Simulation summary

1. AlB$_4$N$_4$As in Cm, monoclinic: rev-vdW-DF2 mean distance between the arsenic site and the 3 closest atoms 2.067 Å
2. Zn$_8$S$_7$Se in Pm, monoclinic, ε_[010] = +3%, uniaxial: Stillinger-Weber (force field) cell volume per atom 20.5 A^3/atom